First-principles data

DFT (r2SCAN) predicts that RhGa5 (I4/mcm) has a K_0 of 96 GPa.